DFT results

[BEEF-vdW] Bi3Sb2S2 (space group C2/m): atomic volume = 32.1 Å³ per atom
[HISS] AlHfZr4N6 (space group C2/m, monoclinic), (001) biaxial strain, ε = +0.5%: atomic volume = 12.8 Å³ per atom
[DFT (PBEsol)] SnTlSbBr6 (space group P312, trigonal): atomic volume = 36.6 Å³ per atom
[DFT (PBEsol)] Al3Ru4Nb (space group Cmmm, orthorhombic), (100) biaxial strain, ε = +1.6%: atomic volume = 14.0 Å³ per atom
[DFT (PBEsol)] RuPtCuAl (space group F-43m): atomic volume = 13.7 Å³ per atom
[MACE-MPA-0 (machine-learned potential)] Cr7Si (space group Pm-3, cubic): atomic volume = 11.6 Å³ per atom
[PBEsol+D3(BJ)] CdLi2SiTe4 (space group I-42m, tetragonal): atomic volume = 28.5 Å³ per atom
[PET-OMat-S (machine-learned potential)] Sn3TiS6Se2 (space group C2, monoclinic), at 0.5 GPa: atomic volume = 24.0 Å³ per atom
[DFT (PBEsol)] In2CoSc3 (space group P4/mmm, tetragonal), at 5 GPa: atomic volume = 18.3 Å³ per atom
[r2SCAN+rVV10] Sn2MoS2Se4 (space group P3m1, trigonal), at 3 GPa: atomic volume = 21.7 Å³ per atom
[DFT (PBEsol)] Al2V5C3 (space group R-3m, rhombohedral): atomic volume = 11.1 Å³ per atom
[Stillinger-Weber (force field)] Zn5CdSe4Te2 (space group P31m, trigonal), (0001) biaxial strain, ε = +1.6%: atomic volume = 26.0 Å³ per atom
[HSE06 hybrid DFT] ZnLi3Ni8Ge4 (space group I4/mmm, tetragonal): atomic volume = 11.8 Å³ per atom
[DFT (PBEsol)] Fe2Co2Cu5Au3 (space group Cm), -1.5% biaxial strain in the (001) plane: atomic volume = 12.6 Å³ per atom
[DFT (PBEsol)] Zn3Cd2MgS6 (space group P3m1, trigonal), (11-20) biaxial strain, ε = +2%: atomic volume = 22.0 Å³ per atom
[r2SCAN meta-GGA] Cu4Ru5Nb3 (space group Pmmm, orthorhombic): atomic volume = 13.9 Å³ per atom